Calculated properties

- Al2Ga3P5(100) slab (space group C2), 4.3 Å thin film: GGA-PBEsol surface energy 1.44 J/m2
- IrNb(001) slab (space group P21/m), 4.9 Å thin film: r²SCAN (remark: doubtful: it includes the strain energy of another functional's geometry) surface energy 2.12 J/m2
- TiRb2Br4I2(001) slab (space group C2/m), 12.4 Å thin film: LDA (remark: doubtful: it includes the strain energy of another functional's geometry) surface energy 0.10 J/m2
- Sc2MoSi2 (space group P4/mbm), (100) surface, 6.7 Å film: MS1 (remark: doubtful: it includes the strain energy of another functional's geometry) surface energy 2.29 J/m2
- V4AuSiC2 (space group P-6m2), (11-20) surface, 4.4 Å film: SevenNet-l3i5 (machine-learned potential) surface energy 2.47 J/m2
- Zn2Ca3As4(010) slab (space group C2/m), 4.1 Å thin film: GGA-PBEsol surface energy 0.84 J/m2
- Cu2CaAs2(11-20) slab (space group P-3m1), 4.0 Å thin film: r²SCAN surface energy 0.67 J/m2
- B19 PtTi(110) slab, 8.2 Å thin film: EAM (force field) surface energy 1.97 J/m2
- D024 TiPt3 (space group P63/mmc), (0001) surface, 4.5 Å film: MEAM (force field) surface energy 2.20 J/m2
- SnY5S4(001) slab (space group I4/m), 11.2 Å thin film: HSE06 (remark: doubtful: it includes the strain energy of another functional's geometry) surface energy 0.51 J/m2
- VTaGe(100) slab (space group P4/nmm), 5.4 Å thin film: r²SCAN surface energy 2.61 J/m2
- Cu4NiPtCo2(11-20) slab (space group P3m1), 3.8 Å thin film: EAM (force field) surface energy 2.12 J/m2